With PET-OMat-S (machine-learned potential), we obtain for Cd2SeTe in P3m1, #156 (+0.8% biaxial strain in the (0001) plane) an energy relative to the unstrained cell of 0.908 meV/atom and a mean in-plane stress, positive in tension of 0.537 GPa.
With DFT-PBEsol, we obtain for tetragonal rutile SnO2 (-1.6% biaxial strain in the (001) plane) an energy relative to the unstrained cell of 6.205 meV/atom and a mean in-plane stress, positive in tension of -4.848 GPa.
Calculations on a nanosheet of CoC2N2S2 (+6% uniaxial strain in its plane, at right angles to a shortest lattice vector) with MACE-MPA-0 (machine-learned potential) yield an energy relative to the unstrained cell of 30.39 meV/atom and a uniaxial stress, positive in tension of 6.166 N/m.
Calculations on hcp Ag (-2% biaxial strain in the (0001) plane) with PET-OMat-S (machine-learned potential) yield an energy relative to the unstrained cell of 6.419 meV/atom and a mean in-plane stress, positive in tension of -3.193 GPa.
With DFT-PBE, we obtain for a nanosheet of C (+3.2% biaxial strain in its plane) an energy relative to the unstrained cell of 64.39 meV/atom and a mean in-plane stress, positive in tension of 11.41 N/m.
Calculations on a nanosheet of Hf3TaS3Se5 (+0.5% biaxial strain in its plane) with MACE-MPA-0 (machine-learned potential) yield an energy relative to the unstrained cell of 0.470 meV/atom and a mean in-plane stress, positive in tension of 0.379 N/m.
Calculations on tetragonal SiS2 (-0.8% biaxial strain in the (001) plane) with PET-OMAD-S (machine-learned potential) yield an energy relative to the unstrained cell of 0.135 meV/atom and a mean in-plane stress, positive in tension of -0.128 GPa.
Calculations on In4GaSb5 in Cm, #8 (+2.4% biaxial strain in the (001) plane, other dimensions held) with DFT-PBE (remark: doubtful) yield an energy relative to the unstrained cell of 10.36 meV/atom.